DFT results

compound & case & theory & remark & q_Bader(Hf, reacting atom) at the TS [e] & q_Bader(O, reacting atom) at the TS [e] & q_Bader(S, reacting atom) at the TS [e] & q_Bader(Cl, reacting atom) at the TS [e] \\
\hline
clean (-111) facet of m-HfO2 & ligand transfer O* + SOCl2 → O-SOCl* + Cl*, which hands Cl to a top Hf atom (originally bonded to 6 O), 1.31 nm² slab cell & r²SCAN+rVV10 & the saddle covers only a later part of the step & 2.71 & -1.29 & 2.01 & -0.51 \\